1. Hg₃CdSb₄ [P2₁]: r2SCAN formation energy 0.00 eV atom⁻¹
2. potassium peroxide (K₂O₂) [Cmce]: r2SCAN formation energy -1.18 eV atom⁻¹; vs experiment: formation enthalpy -494.1 kJ/mol, or -1.28 eV/atom (298.15 K)
3. ditellurium chloride (Te₂Cl) [C2/m]: r2SCAN+D4 formation energy -0.30 eV atom⁻¹
4. Li2NiO3 [C2/m]: r2SCAN formation energy -1.67 eV atom⁻¹